* MoS₂, lattice Mo atom given an initial recoil energy, 2H polytype, bonded to 6 S, 150-atom cell at 0 K, at r2SCAN+rVV10's lattice, kicked along [1 -0.71 -0.29 -0.73], 24° from pointing at a bonded neighbour, on a line that passes 1.0 Å from the S atom 2.2 Å ahead, one trajectory after a recoil of 20.6 eV: r2SCAN molecular dynamics distance of the struck atom from its site (at 6.56 fs) 0.41 Å, distance of the struck atom from its site (at 10.36 fs) 0.63 Å, distance of the struck atom from its site (at 14.65 fs) 0.85 Å, distance of the struck atom from its site (at 21.36 fs) 1.12 Å, distance of the struck atom from its site (at 30.19 fs) 1.40 Å, distance of the struck atom from its site (at 45.55 fs) 1.86 Å
* GaN (P6₃mc), lattice Ga atom given an initial recoil energy, wurtzite structure, bonded to 4 N, 192-atom cell at 0 K, kicked about 3° off [0001], 3° from pointing at a bonded neighbour, on a line that passes 0.1 Å from the N atom 1.9 Å ahead, one trajectory after a recoil of 42.8 eV: r2SCAN molecular dynamics distance of the struck atom from its site (at 651.46 fs) 0.28 Å
* WSe2, recoiling Se atom, 2H polytype, bonded to 3 W, 150-atom cell at 0 K, at r2SCAN+rVV10's lattice, kicked along [-1 0.24 0.76 0.03], 38° from pointing at a bonded neighbour, on a line that passes 1.0 Å from the Se atom 3.1 Å ahead, one trajectory after a recoil of 27.1 eV: r2SCAN molecular dynamics distance of the struck atom from its site (at 697.46 fs) 5.95 Å, distance of the struck atom from its site (at 1042.46 fs) 7.03 Å